Calculations on NbMoSn4 (I4/mcm) with SevenNet-l3i5 (machine-learned potential) yield an elastic stiffness coefficient c44 of 12.14 GPa and a Poisson's ratio from the Hill-averaged bulk and shear moduli of 0.384.
With EAM (force field), we obtain for Pt4Ag5 (I4/mmm) an elastic stiffness coefficient c44 of 69.65 GPa, a Poisson's ratio from the Hill-averaged bulk and shear moduli of 0.364, a longitudinal sound velocity vl (polycrystalline) of 3.699 km/s, a polycrystalline shear wave velocity of 1.711 km/s and a θD^el of 229.7 K.
Calculations on Fe3Co2Ni (P4mm) with MEAM (force field) yield an elastic stiffness coefficient c44 of 90.57 GPa, a Poisson's ratio from the Hill-averaged bulk and shear moduli of 0.345, a longitudinal sound velocity vl (polycrystalline) of 5.851 km/s, a polycrystalline shear wave velocity of 2.847 km/s and a θD^el of 422.6 K.
With MACE-MPA-0 (machine-learned potential), we obtain for BaPt4Si4 (I4/m) an elastic stiffness coefficient c44 of 50.01 GPa, a Poisson's ratio from the Hill-averaged bulk and shear moduli of 0.315, a longitudinal sound velocity vl (polycrystalline) of 4.630 km/s, a polycrystalline shear wave velocity of 2.408 km/s and a θD^el of 301.0 K.
Calculations on SrOs2O6 (P-31m) with DFT-PBEsol yield an elastic stiffness coefficient c44 of 38.64 GPa, a Poisson's ratio from the Hill-averaged bulk and shear moduli of 0.341, a longitudinal sound velocity vl (polycrystalline) of 4.442 km/s, a polycrystalline shear wave velocity of 2.183 km/s and a θD^el of 303.7 K.
Calculations on Co3GaAl3 (R-3m) with SevenNet-l3i5 (machine-learned potential) yield an elastic stiffness coefficient c44 of 55.19 GPa, a Poisson's ratio from the Hill-averaged bulk and shear moduli of 0.307, a longitudinal sound velocity vl (polycrystalline) of 6.308 km/s, a polycrystalline shear wave velocity of 3.329 km/s and a θD^el of 469.2 K.
Calculations on CaRuCoSi2 (I-4m2) with PET-OMat-S (machine-learned potential) yield an elastic stiffness coefficient c44 of 69.99 GPa, a Poisson's ratio from the Hill-averaged bulk and shear moduli of 0.240, a longitudinal sound velocity vl (polycrystalline) of 6.280 km/s, a polycrystalline shear wave velocity of 3.672 km/s and a θD^el of 479.6 K.
Calculations on CoS2O6F2 (P-3) with rVV10 yield an elastic stiffness coefficient c44 of 16.29 GPa, a maximum spin magnetic moment on a single atom of 2.612 Bohr magnetons and a Poisson's ratio from the Hill-averaged bulk and shear moduli of 0.215.
Calculations on Ti5Pt4Pd (P4/mmm) with PET-OMat-S (machine-learned potential) yield an elastic stiffness coefficient c44 of 90.49 GPa, a Poisson's ratio from the Hill-averaged bulk and shear moduli of 0.312, a longitudinal sound velocity vl (polycrystalline) of 4.802 km/s, a polycrystalline shear wave velocity of 2.511 km/s and a θD^el of 335.1 K.
Calculations on BaReF6 (R-3m) with SevenNet-0 (machine-learned potential) yield an elastic stiffness coefficient c44 of 12.80 GPa, a Poisson's ratio from the Hill-averaged bulk and shear moduli of 0.393, a longitudinal sound velocity vl (polycrystalline) of 3.278 km/s, a polycrystalline shear wave velocity of 1.374 km/s and a θD^el of 185.6 K.
Calculations on Ti5Co4Al (P4/mmm) with EAM (force field) (remark: doubtful: it relaxed to a cell whose proportions differ from the given one's by over 8%) yield an elastic stiffness coefficient c44 of 70.74 GPa, a Poisson's ratio from the Hill-averaged bulk and shear moduli of 0.352, a longitudinal sound velocity vl (polycrystalline) of 5.506 km/s, a polycrystalline shear wave velocity of 2.627 km/s and a θD^el of 358.3 K.
Calculations on FeCo2Ni2 (R3m) with MEAM (force field) yield an elastic stiffness coefficient c44 of 72.45 GPa, a Poisson's ratio from the Hill-averaged bulk and shear moduli of 0.325, a longitudinal sound velocity vl (polycrystalline) of 6.078 km/s, a polycrystalline shear wave velocity of 3.097 km/s and a θD^el of 462.1 K.
Experiment gives InAs (F-43m) a Poisson's ratio of 0.28 (polycrystal), a longitudinal speed of sound of 4.35 km/s and a transverse speed of sound of 2.35 km/s. Experiment gives InAs (zincblende, F-43m) a Debye temperature of 251 K (calorimetric, low-temperature limit). Calculations on wurtzite InAs (P63mc) with GFN1-xTB (tight binding) yield an elastic stiffness coefficient c44 of 10.96 GPa, a Poisson's ratio from the Hill-averaged bulk and shear moduli of 0.382, a longitudinal sound velocity vl (polycrystalline) of 3.568 km/s, a polycrystalline shear wave velocity of 1.558 km/s and a θD^el of 172.3 K.
With SevenNet-l3i5+D3(BJ) (machine-learned potential), we obtain for MgGa2SnAs4 (I-42m) an elastic stiffness coefficient c44 of 22.41 GPa, a Poisson's ratio from the Hill-averaged bulk and shear moduli of 0.351, a longitudinal sound velocity vl (polycrystalline) of 4.107 km/s, a polycrystalline shear wave velocity of 1.970 km/s and a θD^el of 224.7 K.
With PET-OMat-S (machine-learned potential), we obtain for Ru3IrCo3 (P3m1) an elastic stiffness coefficient c44 of 108.4 GPa and a Poisson's ratio from the Hill-averaged bulk and shear moduli of 0.270.
With DFT-HSE06, we obtain for CsKO8Cl2 (R-3m) an elastic stiffness coefficient c44 of 8.58 GPa, a Poisson's ratio from the Hill-averaged bulk and shear moduli of 0.353, a longitudinal sound velocity vl (polycrystalline) of 2.854 km/s, a polycrystalline shear wave velocity of 1.360 km/s and a θD^el of 174.1 K.